formula	space group	case	theory	remark	result
ditungsten carbide	P-31m	Fe diffusing interstitially	r²SCAN	-	iron Bader net charge in the minimum-energy state -0.26 e; μ(Fe) in the lowest-energy state 0 Bohr magnetons; defect relaxation volume in the ground state 9.5 Å3; nearest iron-carbon separation in the lowest-energy state 2.07 angstrom; nearest iron-tungsten separation in the lowest-energy state 2.37 angstrom
dimolybdenum nitride	I41/amd	Fe diffusing interstitially	r²SCAN	-	iron Bader net charge in the minimum-energy state -0.62 e; μ(Fe) in the lowest-energy state 0 Bohr magnetons; defect relaxation volume in the ground state 12.5 Å3; nearest iron-molybdenum separation in the lowest-energy state 2.10 angstrom
extra Fe atom in organosilicate glass (SiCOH), CH2 bridge fraction 25%	-	charge 0 e, most stable site in each amorphous cell, cell-averaged	r²SCAN	the glass is a bond-switching model	Bader effective charge of Fe, positive for electron loss 1.06 e; total spin magnetic moment 4 Bohr magnetons
WC	P-6m2	Fe migration by the interstitial mechanism	r²SCAN	-	Bader atomic charge of iron in the transition-state configuration -0.11 e; m_Fe at the TS 1.19 Bohr magnetons; V_rel (saddle point) 12.9 Å3; minimum Fe-C distance at the transition state 1.86 angstrom; minimum Fe-W distance at the transition state 2.28 angstrom